We ran r²SCAN-D4/SMD//B3LYP-D4 on aqueous Si-O scission with F⁻ as the etching species (Si(OSiH₃)₃-OSiH₃ cluster for SiO₂) (3 further explicit waters, etchant at 1 mol/L, associative path) (remark: this method missed its lab check) and found that its G_rel of the reactant complex (RC) at 25 °C, with the infinitely separated reactants set to zero is 42.6 kJ/mol, its ΔG(separated reactants → intermediate adduct) at 25 °C is 26.2 kJ/mol, its ΔG‡(TS2) with respect to the separated reactants for Si–O bond scission at 25 °C is 74.1 kJ/mol and its free energy of the product complex with respect to the isolated reactants at 25 °C is 33.8 kJ/mol. When the aqueous cleavage of the Si-N bond of Si(OH)3-NHSiH3 (a cluster model of silicon nitride) by acid hydrolysis with H3O⁺ (3 further explicit waters, etchant at 1 mol/L, associative path) is calculated with DLPNO-CCSD(T)/CBS//B3LYP-D4 plus ωB97M-V/SMD solvation (remark: this method missed its lab check), the G_rel of the reactant complex (RC) at 25 °C, with the infinitely separated reactants set to zero is 26.4 kJ/mol, the Gibbs energy of activation Δ‡G for TS1 measured from the isolated reactants (formation of the Si-O bond, 25 °C) is 37.9 kJ/mol, the ΔG(INT1, adduct) at 25 °C relative to separated reactants is 22.3 kJ/mol, the free energy of intermediate 2 (an adduct) with respect to the isolated reactants at 25 °C is 39.7 kJ/mol, the free energy of the third transition state (Si-N bond breaking) with respect to the isolated reactants at 25 °C is 48.2 kJ/mol and the free energy of the product complex with respect to the isolated reactants at 25 °C is -28.2 kJ/mol.